Simulation summary

Task: estimate the PBEsol result for Y$_2$O$_2$Se (space group No. 139) (external pressure of 1.5 GPa).
Answer: calculated band gap 2.2 eV

Task: estimate the optB88-vdW result for TiSiC2 (space group R3m) (+1.2% uniaxial strain along [0001]).
Answer: calculated band gap 1.3 eV